Simulation summary

Task: estimate the transition-state theory on r2SCAN+rVV10 result for the reaction [CH3S]* + MoO2Cl2 → Cl* + [CH3S]MoO2Cl at a full inhibitor layer of methanethiol (bound by MeSH + OH* → CH3S* + H2O; 4.5 per nm²), less one molecule per cell, on amorphous Al2O3 film surface with an areal OH density of 7.2/nm² (1.11 nm² cell, gas at 10 Pa) (remark: not checked against measurements; one patch of a glass that a learned potential made; the slab has a lower form; with estimated vibrations).
Answer: activation energy of the reaction from the adsorbed state, from the local Arrhenius slope at 400 °C 1.12 eV, log10(A / s⁻¹) for the reaction from the adsorbed state at 400 °C 13.7, decadic logarithm of the rate coefficient in s⁻¹ for reaction out of the adsorbed state at 400 °C 5.3, log10 of the back-reaction rate constant in s⁻¹ at 400 °C 7.1 and log10 of the reaction probability per surface collision at 400 °C -3.6

Task: estimate the transition-state theory on optB88-vdW//r2SCAN+rVV10 result for the reaction C3H9OSi* + H2O → C3H10OSi + OH* at a full inhibitor layer of hexamethyldisilazane (bound by SiMe3(NHSiMe3) + H* → SiC3H9* + SiC3H11N; 2.5 per nm²) on amorphous HfO2 film surface with an areal OH density of 6.7/nm² (1.19 nm² cell, gas at 10 Pa) (remark: r2SCAN+rVV10 missed its lab check on layers' densities and losses; one patch of a glass that a learned potential made).
Answer: activation energy of the reaction from the adsorbed state, from the local Arrhenius slope at 250 °C 0.96 eV, decadic logarithm of the rate coefficient in s⁻¹ for reaction out of the adsorbed state at 250 °C 3.2, log10 of the back-reaction rate constant in s⁻¹ at 250 °C 9.5, Arrhenius-form activation energy for release of the gaseous product from the surface at 250 °C 0.64 eV, common logarithm of k_des in s⁻¹ for the volatile product at 250 °C 11.1 and log10 of the reaction probability per surface collision at 250 °C -5.2

Q: What does transition-state theory on ωB97M-V//r2SCAN+rVV10 give for the reaction OH* + aniline → NHPh* + H2O on hydroxylated m-ZrO2(-111), bridging OH coverage 4.5 nm⁻² (1.33 nm² cell, gas at 10 Pa) (remark: r2SCAN+rVV10 missed its lab check on sticking probabilities; includes a rearrangement of the surface)?
A: The activation energy of the reaction from the adsorbed state, from the local Arrhenius slope at 250 °C is 0.40 eV and the decadic logarithm of the rate coefficient in s⁻¹ for reaction out of the adsorbed state at 250 °C is 8.6.

Q: What does transition-state theory on optB88-vdW//r2SCAN+rVV10 give for the reaction Ru(tmm)(CO)3 → Ru(tmm)(CO)2* + CO* (Ru(tmm)(CO)3 = tricarbonyl(trimethylenemethane)ruthenium) at a full inhibitor layer of pyridine (bound by pyridine → C5H4N* + ½ H2; 4.7 per nm²) on clean (111) facet of Cu (1.48 nm² cell, gas at 10 Pa) (remark: not checked against measurements; a higher saddle may lie on the way; a surface atom is drawn up, over an unknown barrier; an unconfirmed saddle; with estimated vibrations)?
A: The activation energy of the reaction from the adsorbed state, from the local Arrhenius slope at 250 °C is 2.43 eV, the decadic logarithm of the rate coefficient in s⁻¹ for reaction out of the adsorbed state at 250 °C is -10.3, the log10 of the back-reaction rate constant in s⁻¹ at 250 °C is 7.3 and the log₁₀ of the forward reaction rate per surface site (s⁻¹) at 250 °C, back reaction ignored is -18.9.

Q: What does transition-state theory on rev-vdW-DF2//r2SCAN+rVV10 give for the reaction O-H* + Ru(dmpd)2 → O-Ru(dmpd)* + Hdmpd (Ru(dmpd)2 = bis(2,4-dimethylpentadienyl)ruthenium) at a full inhibitor layer of acetic acid (bound by AcOH + OH* → C2H3O2* + H2O; 3.4 per nm²) on amorphous SiO2 film surface with an areal OH density of 4.1/nm² (1.45 nm² cell, gas at 10 Pa) (remark: not checked against measurements; from a constrained structure, not a true saddle; one patch of a glass that a learned potential made; the slab has a lower form; with estimated vibrations)?
A: The activation energy of the reaction from the adsorbed state, from the local Arrhenius slope at 250 °C is 1.52 eV, the decadic logarithm of the rate coefficient in s⁻¹ for reaction out of the adsorbed state at 250 °C is -1.2, the log10 of the back-reaction rate constant in s⁻¹ at 250 °C is 10.5 and the log10 of the reaction probability per surface collision at 250 °C is -14.7.

Q: What does transition-state theory on rev-vdW-DF2//r2SCAN+rVV10 give for the reaction Ru(tmm)(CO)3 → Ru(tmm)(CO)2* + CO* (Ru(tmm)(CO)3 = tricarbonyl(trimethylenemethane)ruthenium) at a full inhibitor layer of N,N-dimethylaniline (bound by PhNMe2 → C8H10N* + ½ H2; 1.9 per nm²) on clean (0001) facet of Ru (1.57 nm² cell, gas at 10 Pa) (remark: not checked against measurements; from a constrained structure, not a true saddle; the inhibitors move aside, over an unknown barrier; the top may be a constrained point on the way into the layer; with estimated vibrations)?
A: The activation energy of the reaction from the adsorbed state, from the local Arrhenius slope at 250 °C is 1.34 eV, the decadic logarithm of the rate coefficient in s⁻¹ for reaction out of the adsorbed state at 250 °C is -0.5, the log10 of the back-reaction rate constant in s⁻¹ at 250 °C is -4.3 and the log10 of the reaction probability per surface collision at 250 °C is -14.6.

Task: estimate the transition-state theory on HSE06-D3(BJ)//r2SCAN+rVV10 result for the reaction Ru(PhEt)(Et-chd) → Ru(PhEt)* + Et-chd (Ru(PhEt)(Et-chd) = (1-ethyl-1,4-cyclohexadiene)(ethylbenzene)ruthenium) at a full inhibitor layer of butanal (bound by butanal → C4H8O*; 0.9 per nm²) on a-Si3N4 with 4.3 NH2/nm² and 4.3 NH/nm² (1.16 nm² cell, gas at 10 Pa) (remark: not checked against measurements; from a constrained structure, not a true saddle; its edge-sharing tetrahedra may be unusually reactive; one patch of a glass that a learned potential made; the slab has a lower form; with estimated vibrations).
Answer: activation energy of the reaction from the adsorbed state, from the local Arrhenius slope at 250 °C 1.84 eV, decadic logarithm of the rate coefficient in s⁻¹ for reaction out of the adsorbed state at 250 °C -1.8 and log10 of the reaction probability per surface collision at 250 °C -15.5

Q: What does transition-state theory on r2SCAN+rVV10 give for the reaction [C2H5S]* + Mo(CO)6 → [C2H5S]Mo(CO)5* + CO at a full inhibitor layer of ethanethiol (bound by EtSH → C2H5S* + ½ H2; 5.9 per nm²), less one molecule per cell, on clean (110) facet of Mo (1.54 nm² cell, gas at 10 Pa) (remark: not checked against measurements; from a constrained structure, not a true saddle; with estimated vibrations)?
A: The activation energy of the reaction from the adsorbed state, from the local Arrhenius slope at 250 °C is 0.94 eV, the log10(A / s⁻¹) for the reaction from the adsorbed state at 250 °C is 10.4, the decadic logarithm of the rate coefficient in s⁻¹ for reaction out of the adsorbed state at 250 °C is 1.4 and the log10 of the reaction probability per surface collision at 250 °C is -12.8.

Task: estimate the transition-state theory on HSE06-D3(BJ)//r2SCAN+rVV10 result for the reaction Si-H* + Mo(NMe2)4 → Si-Mo(NMe2)3* + HNMe2 (Mo(NMe2)4 = tetrakis(dimethylamido)molybdenum) on Si(100) (2×1) reconstructed surface with every dimer atom capped by one H (1.18 nm² cell, gas at 10 Pa) (remark: r2SCAN+rVV10 missed its lab check on sticking probabilities; a higher saddle may lie on the way; an electron probably moves on adsorption).
Answer: activation energy of the reaction from the adsorbed state, from the local Arrhenius slope at 250 °C 0.64 eV and decadic logarithm of the rate coefficient in s⁻¹ for reaction out of the adsorbed state at 250 °C 7.1

Task: estimate the transition-state theory on optB88-vdW//r2SCAN+rVV10 result for the reaction Mo(cht)(CO)3 → C10H7MoO3* + H* (by C-H scission; Mo(cht)(CO)3 = tricarbonyl(cycloheptatriene)molybdenum) at a full inhibitor layer of bis(dimethylamino)dimethylsilane (bound by SiMe2(NMe2)2 → SiC4H12N* + C2H6N*; 1.3 per nm²), less one molecule per cell, on clean (110) facet of W (1.48 nm² cell, gas at 10 Pa) (remark: not checked against measurements; with estimated vibrations).
Answer: activation energy of the reaction from the adsorbed state, from the local Arrhenius slope at 250 °C 0.71 eV, decadic logarithm of the rate coefficient in s⁻¹ for reaction out of the adsorbed state at 250 °C 6.3, log10 of the back-reaction rate constant in s⁻¹ at 250 °C 5.0 and log10 of the reaction probability per surface collision at 250 °C 0.0

Task: estimate the transition-state theory on HSE06-D3(BJ)//r2SCAN+rVV10 result for the reaction butanal → butanal* (bound by its C and its O) on Cu2O(100) with a bridging OH density of 5.6 nm⁻², as a model of the native oxide on Cu (1.43 nm² cell, gas at 10 Pa) (remark: r2SCAN+rVV10 missed its lab check on sticking probabilities).
Answer: activation energy of the reaction from the adsorbed state, from the local Arrhenius slope at 250 °C 1.04 eV, decadic logarithm of the rate coefficient in s⁻¹ for reaction out of the adsorbed state at 250 °C 1.7, log10 of the back-reaction rate constant in s⁻¹ at 250 °C 2.1 and log₁₀ of the forward reaction rate per surface site (s⁻¹) at 250 °C, back reaction ignored -4.5

Task: estimate the transition-state theory on rev-vdW-DF2//r2SCAN+rVV10 result for the reaction O-H* + Ru(EtCp)(NC4H4) → O-Ru(EtCp)* + pyrrole (Ru(EtCp)(NC4H4) = (ethylcyclopentadienyl)(pyrrolyl)ruthenium) on OH-terminated a-WO3 (4.1 OH/nm²) as a model for tungsten native oxide (1.46 nm² cell, gas at 10 Pa) (remark: this method missed its lab check on sticking probabilities; one patch of a glass that a learned potential made).
Answer: activation energy of the reaction from the adsorbed state, from the local Arrhenius slope at 250 °C 0.48 eV, decadic logarithm of the rate coefficient in s⁻¹ for reaction out of the adsorbed state at 250 °C 8.5, log10 of the back-reaction rate constant in s⁻¹ at 250 °C 11.2 and log10 of the reaction probability per surface collision at 250 °C -0.1

Task: estimate the transition-state theory on r2SCAN+rVV10 result for the reaction [C4H9O3P]H* + HfCl4 → [C4H9O3P]HfCl3* + HCl at a full inhibitor layer of butylphosphonic acid (bound by BuPO3H2 → PC4H10O3* + ½ H2; 5.6 per nm²) on bare TiN(100) (1.78 nm² cell, gas at 10 Pa) (remark: not checked against measurements; from a constrained structure, not a true saddle; its electronic state is in doubt; with estimated vibrations).
Answer: activation energy of the reaction from the adsorbed state, from the local Arrhenius slope at 250 °C 4.93 eV, log10(A / s⁻¹) for the reaction from the adsorbed state at 250 °C 11.6 and decadic logarithm of the rate coefficient in s⁻¹ for reaction out of the adsorbed state at 250 °C -35.9

Task: estimate the transition-state theory on rev-vdW-DF2//r2SCAN+rVV10 result for the reaction Ru(dmpd)2 → C14H21Ru* + H* (by C-H scission; Ru(dmpd)2 = bis(2,4-dimethylpentadienyl)ruthenium) on pristine C54-TiSi2(001) (1.57 nm² cell, gas at 10 Pa) (remark: this method missed its lab check on sticking probabilities; a higher saddle may lie on the way; crowded by its periodic images; includes a rearrangement of the surface; other bonds change too; the adsorbed molecule has a nearly broken bond; the slab has a lower form).
Answer: activation energy of the reaction from the adsorbed state, from the local Arrhenius slope at 250 °C 0.99 eV and decadic logarithm of the rate coefficient in s⁻¹ for reaction out of the adsorbed state at 250 °C 2.1

Task: estimate the transition-state theory on optB88-vdW//r2SCAN+rVV10 result for the reaction O-H* + MoF6 → O-MoF5* + HF on amorphous Si2N2O surface terminated with 1.7 NH2, 3.4 OH and 3.4 NH groups per nm² (1.18 nm² cell, gas at 10 Pa) (remark: r2SCAN+rVV10 missed its lab check on sticking probabilities; includes a surface proton's move; its edge-sharing tetrahedra may be unusually reactive; one patch of a glass that a learned potential made; the slab has a lower form).
Answer: activation energy of the reaction from the adsorbed state, from the local Arrhenius slope at 250 °C 0.68 eV and decadic logarithm of the rate coefficient in s⁻¹ for reaction out of the adsorbed state at 250 °C 6.5

Q: What does transition-state theory on r2SCAN+rVV10 give for the reaction O-H* + Ru(dmbd)(CO)3 → O-Ru(CO)3(dmbd·H)* (Ru(dmbd)(CO)3 = tricarbonyl(2,3-dimethylbutadiene)ruthenium) on amorphous Ta2O5 film surface with an areal OH density of 4.7/nm² (1.27 nm² cell, gas at 10 Pa) (remark: this method missed its lab check on sticking probabilities; a lower path may exist; one patch of a glass that a learned potential made; the slab has a lower form)?
A: The activation energy of the reaction from the adsorbed state, from the local Arrhenius slope at 250 °C is 0.81 eV, the log10(A / s⁻¹) for the reaction from the adsorbed state at 250 °C is 11.9, the decadic logarithm of the rate coefficient in s⁻¹ for reaction out of the adsorbed state at 250 °C is 4.1, the log10 of the back-reaction rate constant in s⁻¹ at 250 °C is 4.7 and the log₁₀ of the forward reaction rate per surface site (s⁻¹) at 250 °C, back reaction ignored is 0.2.